First-principles data

LAK on r2SCAN geometries predicts that an In atom (bonded to 5 O at 2.01 to 2.48 Å) in amorphous InGaZnO4 (defect-free, quenched sample 4) (remark: such values missed their lab check, which had only other elements; a learned potential made the glass) has a ¹¹⁵In quadrupolar coupling constant C_Q of 249 MHz.